DFT results

harmonic transition-state theory on r2SCAN+rVV10//rev-vdW-DF2 gives the surface reaction CH₃C(C)C(C)CH₃(ads) + O(ads) → CH₃C(C)C(C)CH₂(ads) + OH(ads) on Ru(101̄1) (remark: the same calculation in rev-vdW-DF2 missed its lab check on barriers) a log10 k_fwd (s⁻¹ per site, unit coverages) at 200 °C of 1.5, a log10 k_fwd (s⁻¹ per site, unit coverages) at 300 °C of 3.4, a log10 k_fwd (s⁻¹ per site, unit coverages) at 400 °C of 4.7 and a base-10 logarithm of the per-site reverse rate constant in s⁻¹ at 300 °C and unit coverages of 8.8.
harmonic transition-state theory on optB88-vdW//rev-vdW-DF2 predicts that the bond-breaking step HCOOH* → CHOH* + O* on fluorine-precovered molybdenum (110), 7.1 F nm⁻² (periodic surface cell of 1.12 square nanometres) (remark: the same calculation in rev-vdW-DF2 missed its lab check on clean surfaces' barriers; the layer rearranges into a higher form than its reference, and a lower one may exist; the barrier may be too high, as the path starts above the reactants' lowest state) has a log10 of the forward rate constant in s⁻¹ at 200 °C of 8.8, a log10 of the forward rate constant in s⁻¹ at 300 °C of 9.5, a log10 of the forward rate constant in s⁻¹ at 400 °C of 10.1 and a base-10 logarithm of the per-site reverse rate constant in s⁻¹ at 300 °C and unit coverages of 2.8.